First-principles data

## W4Ru3Al (space group Pmmm)
MACE-MPA-0 (machine-learned potential) results
volume per atom: 15.1 A^3/atom

## TbTeF (space group P4/nmm)
DFT (LDA) results
magnetization M: 1.98 μB per atom

## BaAuSn (space group Pmmm)
PET-OMat-S (machine-learned potential) results
remark: without LO-TO splitting
highest optical phonon frequency at Γ: 151 cm-1

## Y2ZrIr3 (space group P4/mmm)
LAK results
density of electronic states g(E) within roughly 0.2 eV on either side of the Fermi level: 0.432 states/eV per atom

## MnIrCoSn (space group F-43m)
hybrid DFT (HSE06) results
magnetization M: 1.31 μB per atom

## ScInS2 (space group P6_3/mmc), -1% biaxial strain in the (10-10) plane
hybrid DFT (HSE06) results
electron band mass: 0.39 m_e

## Hf2CoNiSi2Ge2 (space group P1), P1 order with 50% unlike pairs
DFT (r2SCAN) results
E_form: -0.45 eV atom⁻¹

## ScNbInC (space group P-3m1)
MACE-MPA-0 (machine-learned potential) results
volume per atom: 17.3 A^3/atom

## Ga8Te5Se3 (space group Pm), Pm order with 53% unlike pairs
PET-OMat-S+D3(BJ) (machine-learned potential) results
volume per atom: 28.0 A^3/atom

## OsIn3 (space group P4_2/mnm)
DFT-PBEsol results
harmonic mean of the directional hole effective masses: 0.888 m_e
Hill shear modulus: 59.24 GPa
Young's modulus E in the Hill approximation: 149.9 GPa
single-crystal elastic constant C11: 184.3 GPa
single-crystal elastic constant C12: 72.32 GPa

## C5H8O3 (space group C2/c)
r2SCAN+D4 results
remark: doubtful: it includes the strain energy of another functional's geometry
E_form: -0.51 eV atom⁻¹

## In4PBi2Sb (space group I-4)
DFT (r2SCAN) results
density: 6.283 g/cc
average distance from each atom to its closest neighbor: 2.703 angstrom
unit-cell edge length a: 6.496 angstrom
unit cell dimension c: 12.90 angstrom
avg. NN distance at the Bi site (4 neighbors): 2.912 angstrom